Within r²SCAN, Sr3P6O6N8 (P-3) is found to have a formation energy per atom of -1.78 eV atom⁻¹.